{"formula": "c-boron nitride", "case": "Zn-on-B substitution, defect charge 0, electron spin 1/2, point symmetry close to C_3v", "xc": "DFT-HSE06", "net unpaired spin on all boron atoms combined [electrons]": -0.01, "net unpaired spin on all nitrogen atoms combined [electrons]": 0.92, "net unpaired spin on all zinc atoms combined [electrons]": 0.09}